Formula, Space group, Method, Remark, Enthalpy of mixing ΔH_mix from the R3m end members La3FeBi and La3RuBi [meV atom⁻¹]
rhombohedral La6FeRuBi2, R3m, PET-OMat-S (machine-learned potential), doubtful: the cell and its end members may not have kept one structure, -4.399